Compound	Case	Theory	Remark	Result
otherwise H-covered Ge(110)	band of the antisymmetric deformation of SiH3 bonded to Ge (2 modes per cell) at the reacting site before the step SiH3* → SiH* + H2(g) (at two bonded surface atoms (Ge-SiH3 and Ge-H)), 1.4 nm² cell	r2SCAN+rVV10	not checked against measurements; this method's intensities are noisy on Si and Ge, and weak ones by twofold or more	IR intensity per cell with the field normal to the surface 5.2 km/mol
Si(110) with adsorbed H covering the rest of the surface	band of the umbrella of GeH3 bonded to Si (one mode per cell) at the reacting site before the step GeH3* → GeH* + H2(g) (at two bonded surface atoms (Si-GeH3 and Si-H)), 1.3 nm² cell	GGA-PBEsol	not checked against measurements; rough, from few k-points	IR intensity per cell summed over both in-plane directions 150 km/mol
β-Si<sub>3</sub>N<sub>4</sub>(0001) covered with NH<sub>2</sub> (6.0 nm⁻²) and NH (6.0 nm⁻²)	band of the antisymmetric deformation of CH3 bonded to N (8 modes per cell) at the reacting site after the step N-H* + HfCp(NMe2)3 → N-Hf(C5H5)(NMe2)2* + HNMe2, 1.5 nm² cell	GGA-PBEsol	not checked against measurements; the product may have lower forms; rough, from few k-points	IR intensity per cell summed over both in-plane directions 87 km/mol
hydroxylated (101) face of α-cristobalite SiO<sub>2</sub> with 4.9 OH nm⁻² present as single silanols	band of the Hf-O stretch of OH bonded to Hf (mixed with the Hf-O stretch of O bonded to two Hf; skeletal bend at Hf bonded to five O; one mode per cell) at the reacting site after the step Hf-O-H* + HfCl4 → Hf-O-HfCl3* + HCl (earlier: HfCl4 binds at O-H and loses Cl as HCl, then H2O replaces the grafted group's Cl with OH, releasing HCl (three times)), 1.6 nm² cell	GGA-PBEsol	not checked against measurements; the product may have lower forms; rough, from few k-points	IR intensity per cell summed over both in-plane directions 330 km/mol
hydroxylated monoclinic HfO2(-111), with 2.3 terminal OH and 2.3 bridging OH per nm²	band of the skeletal bend at C bonded to C and two O (mixed with the skeletal bend at Hf bonded to seven O; symmetric C-F stretch of CF bonded to C and two F; the higher in wavenumber of 2 such; one mode per cell) at the reacting site after the step OH* + CF3COOH → O2CCF3* + H2O, 1.3 nm² cell	rev-vdW-DF2	not checked against measurements; the product may have lower forms	IR intensity per cell with the field normal to the surface 16 km/mol
hydroxylated alpha-Al<sub>2</sub>O<sub>3</sub> (0001) carrying 15.3 × 10¹⁴ bridging OH/cm²	band of the bend of OH bonded to Mo (mixed with the Mo-O stretch of O bonded to Al and Mo; one mode per cell) at the reacting site after the step O-MoF5* + H2O → O-MoF4(OH)* + HF (earlier: MoF6 binds at O-H and loses F as HF), 1.4 nm² cell	r2SCAN+rVV10	not checked against measurements; the product may have lower forms	IR intensity per cell with the field normal to the surface 5.9 km/mol
bare ruthenium (0001) substrate	band of the symmetric Si-C stretch of CH3 bonded to Ru and Si (mixed with the skeletal bend at Ru bonded to C, 9 Ru and Si; one mode per cell) at the reacting site before the step Cl* + SiMe3* → SiMe3Cl (earlier: SiMe3Cl dissociates at its bond to Cl), 1.0 nm² cell	GGA-PBEsol	not checked against measurements	IR intensity per cell with the field normal to the surface 0.6 km/mol
AlN(0001) with 0.75 ML NH<sub>2</sub> and 0.25 ML NH<sub>3</sub> on the top-layer Al atoms	band of the rock of NH2 bonded to Al (mixed with the wag of NH2 bonded to Al; rock of NH3 bonded to Al; the highest in wavenumber of 3 such; 5 modes per cell), 1.0 nm² cell	GGA-PBEsol	not checked against measurements; the slab has an unscreened polarization field	IR intensity per cell with the field normal to the surface 26 km/mol